First-principles data

[DFT (r2SCAN)] CuAu3Zn [C2/c, no. 15]: average Bader volume of Cu = 11.2 Å3, average Bader volume of Au = 18.6 Å3, average Bader volume of Zn = 10.9 Å3
[DFT (r2SCAN)] Sr2MgZn4Si3 [P-4m2, no. 115]: 3d orbital population per Zn atom (occupied states) = 10, occupied Zn 3d band center relative to the Fermi level = -7.69 eV, 3p orbital population per Si atom (occupied states) = 4.1, occupied Si 3p band center relative to the Fermi level = -2.76 eV